First-principles data

triclinic Mg2MnAsO6 (P1), T = 600 K
functional: r2SCAN+U
lattice thermal conductivity within one 100 nm grain (a): 5.2 W/(m K)
lattice thermal conductivity within one 100 nm grain (b): 4.7 W/(m K)
lattice thermal conductivity within one 100 nm grain (c): 5.2 W/(m K)

HfZr2Pt4Sb4 (I-42m), holes
functional: r2SCAN + SOC
remark: The undoped crystal's own electrons and holes change the coefficient by 10 μV/K or more up to 10¹⁸ per cm³ at 900 K, and the second set's often at heavier doping and lower temperature too. Those values hang on the gap, and on giving electrons and holes the same relaxation time. HSE06 gives these bands a gap of 1.15 eV
Seebeck coefficient at 900 K (doping 1e+18 per cm³): 529 μV/K
Seebeck coefficient at 900 K (doping 1e+19 per cm³): 516 μV/K
Seebeck coefficient at 900 K (doping 1e+20 per cm³): 323 μV/K
Seebeck coefficient at 900 K (doping 1e+21 per cm³): 144 μV/K